Simulation summary

Within r²SCAN, CoRh₆Ga (C2/m, No. 12) is found to have a net moment of 0.00 μB per atom.
Within r²SCAN, Cs₂CaPd₃F₁₂ (R3̄m, No. 166) is found to have a net moment of 0.00 μB per atom.
YbNiC₂ (Amm2, No. 38) was studied in r²SCAN, where its net moment equals 0.09 μB per atom.
KLiMnO₂ (C2/m, No. 12) was studied in r2SCAN+U, where its net moment equals 0.00 μB per atom.
LiRa₃IrO₆ (C2/c, No. 15) was studied in r²SCAN, where its net moment equals 0.00 μB per atom.
L21 Co₂HfSi was studied in r²SCAN, where its net moment equals 0.50 μB per atom.
Hf₂NbPd₉ (P4/mmm, No. 123) was studied in r²SCAN, where its net moment equals 0.10 μB per atom.
ordered Zr₀.₅Ti₀.₅Zn₂ (F4̄3m, No. 216) was studied in r²SCAN, where its net moment equals 0.42 μB per atom.
Within r²SCAN, Ba₂MgAl (Cmcm, No. 63) is found to have a net moment of 0.11 μB per atom.
La₁₁Mg₉Ni₄ (Cmmm, No. 65) was studied in r²SCAN, where its net moment equals 0.00 μB per atom.
Ca₄Ag₃F₁₂ (Im3̄, No. 204) was studied in r²SCAN, where its net moment equals 0.05 μB per atom.
La4GdSe5 (R-3m) was studied in r2SCAN+rVV10, where its net moment equals 0.00 μB per atom.
Within r2SCAN+U, SrNp₄O₁₂ (C2/m, No. 12) is found to have a net moment of 0.00 μB per atom.
Within r²SCAN, CrNiPt2 (I4/mmm) is found to have a net moment of 0.00 μB per atom.
Sr3Mn2FeO9 (P-3m1) was studied in r2SCAN+U, where its net moment equals 0.80 μB per atom.
Within r²SCAN, MnTh₂N₄ (I4/mmm, No. 139) is found to have a net moment of 0.00 μB per atom.